DFT results

When a freestanding (-111)-oriented monoclinic ZrO2 (P21/c) thin film with a thickness of 6 cation layers (unpassivated, 1 Sn on Zr sites per 44 Å² surface cell, dopants in the top cation layer) is calculated with r2SCAN+rVV10 (remark: this method missed its lab check), the segregation energy from the film's middle (negative if favorable) is -0.308 eV per Sn.